| formula | space group | functional | theoretical smallest direct band-gap energy Eg,dir [eV] |
|---|---|---|---|
| BaGa2Ge2O8 | P2_1/c, #14 | PBE0 | 6.07 |